a-SiO₂ with a surface OH coverage of 4.1 per nm², reaction O-H* + HfCp2Cl2 → O-Hf(C5H5)2Cl* + HCl (HfCp2Cl2 = dichlorobis(cyclopentadienyl)hafnium), 1.45 nm² supercell, gas pressure 10 Pa; transition-state theory on r2SCAN+rVV10 (remark: this method missed its lab check on sticking probabilities; a lower path may exist; one patch of a glass that a learned potential made; the adsorbed and transition states count from slightly different forms of the surface; the slab has a lower form); activation energy for reaction out of the adsorbed state from the Arrhenius equation at 250 °C: 0.79 eV; log10 of the forward prefactor in s⁻¹ at 250 °C, with the adsorbed state as the initial state: 11.3; log10 of the first-order rate constant for reaction of the adsorbed species, in s⁻¹, at 250 °C: 3.7
β-Si₃N₄(0001) slab capped with 6.0 NH₂/nm² and 6.0 NH/nm², etch step (*N)2(*NH)Ge(NH2) + HCl(g) → (*N)2(*NH)GeCl + NH3(g) (HCl replacing NH2; Ge in place of the reacting Si atom), periodic slab with a lateral area of 1.50 nm²; r2SCAN+rVV10; r(Ge–Cl) (newly formed bond, product): 2.20 Å
Ru(0001), with a quarter layer of O in hcp hollows (2×2), after adsorbing 11.9 Cl per nm², removal of one surface atom as RuO2Cl2(g), 1.01 nm² cell; rev-vdW-DF2//r2SCAN+rVV10 (remark: not checked against measurements; a rebuilt layer, which a real surface needn't reach; an upper bound); E_removal (easiest site found, any ligands from the surface): 3.27 eV
CF₂O adsorbed on the Cu(111) surface; optB88-vdW//rev-vdW-DF2 (remark: the same calculation in rev-vdW-DF2 missed its lab check); ΔE_ads (negative for stable adsorption): -0.23 eV; formation energy with H₂O(g), CH₄(g), HF(g) and H₂(g) as reference species: 2.45 eV
fluorinated monoclinic HfO2(001), with 7.6 bridging F per nm², etch step HF(g) → F (on 1 Hf) + H (on 1 O) (HF splitting its H-F bond, starting over Hf and O), lateral cell area of 1.06 nm²; rev-vdW-DF2//r2SCAN+rVV10 (remark: not checked against measurements; the surface is metastable, as it has a lower form); E(product) − E(separated reactants): -1.43 eV
reaction Co(CH3CH(CH2)NC(CH3)NCH(CH3)CH3)(iPr-amd)* → Co(iPr-amd)* + CH3CH(CH2)NC(CH3)NCH(CH3)CH3* on Co(0001), iPr-amd: N,N'-diisopropylacetamidinate; optB88-vdW//rev-vdW-DF2 (remark: this method puts whole depositions too far uphill); reaction energy for separately adsorbed reactants and products: -0.05 eV
3C-SiC in F-43m, Re on C's site; r²SCAN (remark: the spin is unsure); unpaired electron number in the q = +3 state: 0.0; unpaired electron number in the q = +2 state: 1; unpaired electron number in the q = +1 state: 2; unpaired electron number in the q = 0 state: 1; μ_Re in the PAW sphere at defect charge state q = +2: 0.60 Bohr magnetons; μ_Re in the PAW sphere at defect charge state q = +1: 1.20 Bohr magnetons
KZrS₂ in R3̄m, r²SCAN geometry; GGA-PBEsol (remark: the lattice has imaginary phonons at 295 K in one or more functionals); mean Fermi velocity v_F: 5.32 ×10⁵ m/s